First-principles data

1. Hf2Si2O5N2 with an amorphous structure, reaction Hf-O + HCl → Hf-Cl + H-O of one molecule with one Hf-O bond, at one 1.97 Å bond picked as typical, with the attacked Hf bonded to 4 O and 2 N, and the leaving O to 2 Hf at an angle of 132° to the bond: r²SCAN+rVV10 (remark: this method missed its lab check on reaction energies; a learned potential made the glass; other bonds change too; the search is unsure in glasses with a metal; the molecule falls apart with no barrier; the attacked bond doesn't fully break) reaction energy ΔE referenced to the isolated molecule and the bare glass, negative if favorable 0.33 eV